According to transition-state theory on HSE06-D3(BJ)//r2SCAN+rVV10, the reaction O-SiH3* + H2O → O-SiH2(OH)* + H2 (co-reactant's ligand exchange; following O-H* + SiH3(NiPr2) → O-SiH3* + HNiPr2; the grafted Si is bonded to one O of the surface) on α-cristobalite SiO2(101) with 4.9 single silanols per nm² (1.63 nm² cell) (remark: r2SCAN+rVV10 missed its lab check on barriers) has a lg(r/s⁻¹) per free surface site, gas → TS, 1 Torr, 100 °C of -8.0, a lg(r/s⁻¹) per free surface site, gas → TS, 1 Torr, 200 °C of -6.4, a lg(r/s⁻¹) per free surface site, gas → TS, 1 Torr, 300 °C of -5.4, a lg(r/s⁻¹) per free surface site, gas → TS, 1 Torr, 400 °C of -4.7, a log10 of the surface reaction rate constant in s⁻¹, starting from the adsorbed state, at 100 °C of -5.5 and a log10 of the surface reaction rate constant in s⁻¹, starting from the adsorbed state, at 200 °C of -2.2. At the transition-state theory on HSE06-D3(BJ)//r2SCAN+rVV10 with a ωB97M-V cluster correction level, the reaction Ge2H6(g) → GeH3* + GeH3* (dissociative adsorption) at the two atoms of the upper terrace's last dimer (bare Si and bare Si) on otherwise H-terminated Si(001)-(2×1) with rebonded SB steps (4.73 nm² cell) (remark: r2SCAN+rVV10 missed its lab check on barriers) shows a lg(r/s⁻¹) per free surface site, gas → TS, 1 Torr, 400 °C of -0.8, a lg(r/s⁻¹) per free surface site, gas → TS, 1 Torr, 600 °C of -0.2, a lg(r/s⁻¹) per free surface site, gas → TS, 1 Torr, 800 °C of 0.2, a lg(r/s⁻¹) per free surface site, gas → TS, 1 Torr, 1000 °C of 0.5, a log10 of the surface reaction rate constant in s⁻¹, starting from the adsorbed state, at 400 °C of 7.1 and a log10 of the surface reaction rate constant in s⁻¹, starting from the adsorbed state, at 600 °C of 8.3.